an unsupported (101) thin film of I41/amd anatase TiO2 with a thickness of 6 metal-atom layers (2×1 cell, bare, doped with 2 La for Ti and 1 O vacancy per 39 Å² cell, dopants in the second cation layer) was studied in LDA on r2SCAN+rVV10 geometries (remark: not checked against measurements), where its solution energy (taking up hexagonal La2O3 and giving off rutile TiO2) equals 0.611 eV per La and its change in the vacuum level difference across the slab relative to the undoped slab (surface closer to the dopants minus surface farther away) equals -0.30 eV.
Within r2SCAN on r2SCAN+rVV10 geometries, La in place of Hf paired with a vacancy of O at the 180° domain wall on (110) in polar orthorhombic (Pca21) Hf0.5Zr0.5O2 (with the tetragonal pattern reversed and the polar layers in register, cations ordered in planes that alternate along c, charge +1, defect at (0, 0, 0) and (0.25, -0.25, -0.25) of the non-polar parent's cell, 3-fold O site, one defect per 74 Å² of wall, wall moving with oxygen crossing the cation plane) (remark: not checked against measurements; the defect changes its form as the wall passes; a layer can be half reversed, so the wall's places are only nominal; the wall slides freely from some places; depends on the cell's width; uncorrected for its images' field, which can attract the wall) is found to have an overall energy barrier for the domain wall to pass the defect, easier direction of 1.014 eV and an Ea for domain-wall motion past the defect (overall, hard direction) of 1.463 eV.
Within HISS, near-interface O vacancy in GeO2/Ge(111) (0.6 Å into the amorphous GeO2 from interface 1, at a site bonded to 2 Ge, Fermi level at the VBM of Ge, against O2 molecules) (remark: one site in one model; not converged with the cell's size; not checked against measurements) is found to have a formation energy of the +2 charge state of 4.52 eV.
cleavage of the ring–SiI3 bond in cyclo[CH(SiI3)CHCHCHCH]*, giving (Cp)* and SiI3*, on the (131) face of the C54 phase of TiSi2 terminated by Si/Ti (axes a < b < c) was studied in harmonic transition-state theory on r2SCAN+rVV10//rev-vdW-DF2 (remark: the same calculation in rev-vdW-DF2 missed its lab check on barriers; it probably has a faster way to split), where its log10 of the forward rate coefficient in s⁻¹ at 200 °C equals 10.8, its log10 of the forward rate coefficient in s⁻¹ at 300 °C equals 11.2, its log10 of the forward rate coefficient in s⁻¹ at 400 °C equals 11.5, its log10(k_rev/s⁻¹) at 300 °C, per site at unit coverages equals -11.4 and its reactive sticking coefficient at 300 °C (log10) equals 0.0.